First-principles data

BH2N(C(CH3)(NCH3))(CH3)* → Me-amd* + BH2* on the Ru(10-15) surface, Me-amd: N,N'-dimethylacetamidinate; harmonic transition-state theory on r2SCAN+rVV10//rev-vdW-DF2 (remark: the same calculation in rev-vdW-DF2 missed its lab check on barriers); lg(k_fwd/s⁻¹) at 200 °C: 5.4; lg(k_fwd/s⁻¹) at 300 °C: 6.9; lg(k_fwd/s⁻¹) at 400 °C: 7.9; log₁₀(k_−1/s⁻¹), reverse step, per site with θ = 1 for each reacting adsorbate, T = 300 °C: 1.5; log10 of the reactive sticking coefficient at 300 °C: 0.0
breakdown of SiCl(CH3)2 already adsorbed on copper (111) into SiClCH3* and CH3*; harmonic transition-state theory on r2SCAN+rVV10//rev-vdW-DF2 (remark: the same calculation in rev-vdW-DF2 missed its lab check on barriers); lg(k_fwd/s⁻¹) at 200 °C: 0.4; lg(k_fwd/s⁻¹) at 300 °C: 2.6; lg(k_fwd/s⁻¹) at 400 °C: 4.1; log₁₀(k_−1/s⁻¹), reverse step, per site with θ = 1 for each reacting adsorbate, T = 300 °C: 8.4
the reaction W(CH3)F5* + H* → WF5* + CH4* on W(110); harmonic transition-state theory on rev-vdW-DF2 (remark: this method missed its lab check on barriers; only an estimate, as no saddle converged); log10(kf/s⁻¹) at 200 °C, per site at unit coverages: 13.0; log10(kf/s⁻¹) at 300 °C, per site at unit coverages: 13.1; log10(kf/s⁻¹) at 400 °C, per site at unit coverages: 13.1; log₁₀(k_−1/s⁻¹), reverse step, per site with θ = 1 for each reacting adsorbate, T = 300 °C: 4.1
the reaction Ta(CH3)3Cl2* + Al(CH3)2Cl* → Ta(CH3)3Cl* + Al(CH3)2Cl2* on Al-terminated Al3Ta(110); harmonic transition-state theory on RPBE//rev-vdW-DF2 (remark: an adsorbed state has a lower form, perhaps behind a barrier; only an estimate, as no saddle converged; further bonds break past the saddle); log10(kf/s⁻¹) at 200 °C, per site at unit coverages: 1.0; log10(kf/s⁻¹) at 300 °C, per site at unit coverages: 3.1; log10(kf/s⁻¹) at 400 °C, per site at unit coverages: 4.6